Calculated properties

Task: estimate the r²SCAN result for ScNbC2 (space group R-3m).
Answer: volume 11.8 Å3/atom

Task: estimate the r²SCAN result for intermetallic Y2Mg3In3 (space group Pmmm, orthorhombic).
Answer: volume 24.1 Å3/atom

Q: What does r²SCAN give for Y3CuSiSe7 (space group P6_3, hexagonal)?
A: The volume is 23.1 Å3/atom.

Task: estimate the r2SCAN+rVV10 result for GdZnGa3 (space group Pm-3m).
Answer: volume 18.5 Å3/atom